When wurtzite aluminum nitride (-0.5% [0001] uniaxial strain) is calculated with HSE06@PBE, the computed electronic band gap is 5.53 eV. Experiment gives unstrained AlN (hexagonal, P63mc) a band gap of 6.0 eV. We ran HSEsol on rhombohedral rubidium germanium iodide and found that its computed electronic band gap is 0.53 eV. We ran r²SCAN on tetragonal ordered Na0.5Li0.5H (P4/mmm, tetragonal) (+2% (001) biaxial strain, out-of-plane dimension fixed) and found that its computed electronic band gap is 4.28 eV. When zuktamrurite (iron diphosphide) (biaxial ε_∥ = +4.5%, (001) plane) is calculated with HSE, the computed electronic band gap is 1.76 eV. Measurements on unstrained FeP2 (Pnnm) find a band gap of 0.37 eV. When tetragonal ZrSi5N8 (I-4, tetragonal) is calculated with GGA-PBEsol, the computed electronic band gap is 3.26 eV. We ran GGA-PBE on CoAg2Cu (Ama2) (-1% uniaxial strain along [010]) and found that its computed electronic band gap is 0.00 eV. When monoclinic B6P5N (Cm, monoclinic) (strained +4.5% in shear between [100] and [010]) is calculated with DFT-LDA, the computed electronic band gap is 0.90 eV. When tetragonal CuSn2SbBr8 (P4mm, tetragonal) (with the lattice vectors of CuSn2SbCl8) is calculated with HSE, the computed electronic band gap is 1.07 eV. We ran B3LYP on B2 rubidium iodide (pressure: 1 GPa) and found that its computed electronic band gap is 4.89 eV. When RbI (Fm-3m) at ambient pressure is measured, the band gap is 6.37 eV. We ran GW (G0W0@PBE) on WMoTe4 (P-6m2) (+3% biaxial strain in the (0001) plane) and found that its computed electronic band gap is 0.80 eV. When tetragonal CuSnO2 (P4mm, tetragonal) (+3% (001) biaxial strain, out-of-plane dimension fixed) is calculated with DFT-LDA, the computed electronic band gap is 0.00 eV. When tetragonal ZrNbCN (P4/mmm, tetragonal) (-1% [001] uniaxial strain) is calculated with vdW-DF-cx, the computed electronic band gap is 0.00 eV. When tetragonal LiCuO (I4/mmm, tetragonal) is calculated with HSE, the computed electronic band gap is 2.40 eV. When orthorhombic CdZn3Se3Te (Pmm2, orthorhombic) (strained +3.6% in shear between [010] and [100]) is calculated with PBE0@PBE, the computed electronic band gap is 2.28 eV. When tetragonal Pb3Ti2SnO9 (P4mm, tetragonal) (biaxial ε_∥ = -0.8%, (001) plane) is calculated with HSE, the computed electronic band gap is 2.92 eV. When SiO2 (Cc) (at 6 GPa) is calculated with PBE+D3(BJ), the computed electronic band gap is 6.03 eV. In experiments on SiO2 (quartz, P3121) at ambient pressure, the band gap is 9.0 eV (approximate).